formula	symmetry	system	method	remark	result
freestanding HfO₂ membrane with (111) faces and 5 cation layers, derived from the polar oIII polymorph (Pca2_1)	-	polar axis: c, in-plane lattice: relaxed, reference area: as cut, adsorbates: none	r2SCAN+rVV10	not checked against measurements	polymorph energy of the bulk from which the slab was cut, measured from the monoclinic (P21/c) bulk 44.8 meV per cation; vacuum level offset ΔE_vac (positive polar face minus negative polar face) -2.40 eV
the gas-phase reaction AlMe2(OiPr) + H2O → AlMe(OH)(OiPr) + CH4	-	-	transition-state theory on ωB97M-V//PBE0-D3(BJ)	not checked against measurements; the reactants first form a complex; the barrier from the reactants' complex may be much higher	log10(k′/s⁻¹), with k′ the pseudo-first-order rate constant at 100 Pa co-reactant and 200 °C 2.6; log10(k′/s⁻¹), with k′ the pseudo-first-order rate constant at 100 Pa co-reactant and 300 °C 2.5; log10(k′/s⁻¹), with k′ the pseudo-first-order rate constant at 100 Pa co-reactant and 400 °C 2.5
free-standing (011) slab of monoclinic (P21/c) ZrO₂ with 8 cation layers	-	per face and per 38 Å² cell: 3 O exchanged, each for 2 F	r2SCAN+rVV10	not checked against measurements	surface formation energy (mean of both faces, relative to the crystal and free HF and H2O at 0 K) -0.8 J/m2; excess energy over the bulk monoclinic (P21/c) polymorph and free HF and H₂O molecules at 0 K -245.9 meV per cation; ΔE_rxn per O exchanged for 2 F (clean-slab reference, HF consumed, H₂O formed, negative if favored) -2.077 eV; absolute electrostatic potential energy difference between the vacuum regions on either side of the slab 0.00 eV; ionization energy shift with respect to the bare film (referenced to the bulk band edge, average of both faces) 3.35 eV
reaction NiCp(NO)* → Ni(Cp)* + NO* on Si-terminated NiSi2(111)	-	-	harmonic transition-state theory on rev-vdW-DF2	this method missed its lab check on barriers; the surface itself rearranges	log10 of the reverse rate coefficient in s⁻¹ per surface site at 300 °C, for unit coverages of the reacting species 6.3
a regular Al-O bond near the interface of Al2O3 on Ga-terminated GaAs(001)	-	1.2 Å into the amorphous Al2O3 from interface 1, the upper cation-terminated (001) face of GaAs against Al2O3, total charge 0, reaction: Al-O + HF → Al-F + H-O	RPBE	one path at one site in one model; the bonds that change differ from those named; may include a change elsewhere in the stack; not checked against measurements	activation energy of the reverse reaction 1.41 eV
[WO(O₂)₂(OH)₂]2− in water	-	distorted pentagonal bipyramidal, singlet, ligand bound by 4 O; ligand, in any protonation state: peroxide	ωB97M-V/SMD//B3LYP-D4 with no outer waters	-	IAO charge on W 2.05 e; average charge of one O₂ ligand from intrinsic atomic orbital analysis -1.05 e; mean q_IAO per OH ligand -0.60 e; oxo ligand charge (IAO) -0.76 e; IAO partial charge of the most positively charged hydrogen atom 0.383 e
Co	P63/mmc	interstitial F at the prismatic ⟨a⟩ edge dislocation, Burgers vector 1/3⟨11-20⟩, line along [0001], glide plane (1-100), one defect per 8.2 Å of line	RPBE	an electronic state is unsure	Löwdin atomic charge on F (bulk) -0.57 e
amorphous ternary oxide containing indium and zinc in a mole ratio of 1 to 2	-	Zn atom (bonded to 5 O; 2.75 Å from the defect) at interstitial H (charge +1; as a hydroxyl; nearest metals Zn at 2.4 Å, Zn at 2.6 Å, Zn at 2.6 Å, In at 2.7 Å and Zn at 2.8 Å)	LAK on r2SCAN geometries	such values missed their lab check; a learned potential made the glass	⁶⁷Zn C_Q 21.9 MHz
C11b MoSi2(110) / 4 atomic planes of bcc Mo(110) / C11b MoSi2(110) junction	-	films in order from the bottom, supercell of 4/10/4 surface cells, strained ≤ 0.9% to match, close-packed rows of each film at 4° then 4° to those of the film below	DFT (r2SCAN)	an idealized interface	sum of net atomic Bader charges in the bottom MoSi₂ per unit area -1.7 e/nm²; net Bader charge of the Mo normalized to interface area 3.4 e/nm²; net areal Bader charge of the upper MoSi₂ layer -1.7 e/nm²
iridium boride IrB	Cmcm	-	r2SCAN+rVV10//rev-vdW-DF2	not checked against measurements	heat of formation at 298 K from harmonic phonons -0.247 eV atom⁻¹
cell of 8 TiO₂ units in the α-PbO₂ structure with 1 Ti exchanged for Al and 1 O for Cl	-	fully optimized lattice, most stable atomic arrangement found	DFT (PBEsol)	the same calculation in r2SCAN+rVV10 missed its lab check; these methods wrongly put other TiO2 phases below rutile; the α-PbO2-type cell's phonons weren't tested	energy difference ΔE relative to the rutile structure -1.8 meV per formula unit
F-terminated Si₀.₅Ge₀.₅(100)-(2×1) surface with one F per dimer atom	-	etch step (*Ge)2(*SiF)GeF + F(g) → (*Ge)(*SiF)GeF2 + *Ge• (F• breaking the Ge-Ge back bond), 1.22 nm^2 surface supercell	r2SCAN+rVV10	its electronic state is in doubt; one random arrangement of the alloy	bond distance of the new Ge–F bond in the final state 1.74 Å
reaction cyclo[C(CH3)(NCH3)N(CH3)Si]* → SiN(C(CH3)(NCH3))(CH3)* on Ir(111)	-	-	optB88-vdW//rev-vdW-DF2	the same calculation in rev-vdW-DF2 missed its lab check	activation energy from the adsorbed reactant 0.39 eV
O at the Σ5 (310)[001] symmetric tilt grain boundary in fcc Rh	-	one solute atom per 0.91 nm²	RPBE	only its sign in r2SCAN was checked against measurements	Rice-Wang change in work of separation per solute atom, solute at its most stable site on either fracture surface (negative if embrittling) -2.17 eV
H/Si(110) at a coverage of one H on every top-layer Si atom	-	etch step (*Si)(*SiH)2SiH + H2O(g) + H2O(g) → (*Si)(*SiH)2Si(OH) + H2(g) + H2O(g) (H2O replacing H, with a second H2O as the proton's relay), supercell cross-section 1.25 nm²	r2SCAN+rVV10	-	change in outward dipole moment per cell from the initial surface to the transition state 0.31 e Å; charge q on the reacting Si at the TS geometry by Hirshfeld partitioning 0.14 e; post-reaction outward dipole of the simulation cell minus that of the pre-reaction surface (any gas-phase product excluded) -0.06 e Å
InGaZnO₄ (amorphous)	-	O atom (bonded to 3 In at 2.07 to 2.26 Å), quenched structure 7, no defects	LAK on r2SCAN geometries	such values missed their lab check; a learned potential made the glass	electric quadrupole coupling constant C_Q of the O-17 nucleus 4.86 MHz